Simulation summary

rev-vdW-DF2 run on SiBrCl2* dissociation to SiCl2* and Br* on C54-phase TiSi2(131) with mixed Si/Ti termination (indexed with a < b < c) finished: Si-Br distance in the transition state (breaking bond) = 2.90 Å, magnitude of the transition state's imaginary frequency (rigid slab) = 76 cm-1, net Bader charge on the adsorbate in the transition state = -0.87 e, zero-point correction to the forward barrier = -0.01 eV
rev-vdW-DF2 run on the reaction SiBrN(CH3)2* → SiN(CH3)2* + Br* on Si-terminated TaSi2(10-12) finished: Si-Br distance in the transition state (breaking bond) = 2.72 Å, magnitude of the transition state's imaginary frequency (rigid slab) = 53 cm-1, net Bader charge on the adsorbate in the transition state = -0.52 e, zero-point correction to the forward barrier = -0.04 eV
rev-vdW-DF2 run on *SiBr4 → *SiBr3 + *Br on Mo3Si(110) (Si-terminated) (remark: DFT didn't follow the whole path) finished: Si-Br distance in the transition state (breaking bond) = 2.37 Å, magnitude of the transition state's imaginary frequency (rigid slab) = 60 cm-1, net Bader charge on the adsorbate in the transition state = -0.24 e, zero-point correction to the forward barrier = -0.02 eV
rev-vdW-DF2 run on Br–Si bond scission of SiBr* to Br* + Si* over the Si termination of tetragonal MoSi2(112) finished: Si-Br distance in the transition state (breaking bond) = 2.42 Å, magnitude of the transition state's imaginary frequency (rigid slab) = 51 cm-1, net Bader charge on the adsorbate in the transition state = -0.21 e, zero-point correction to the forward barrier = 0.00 eV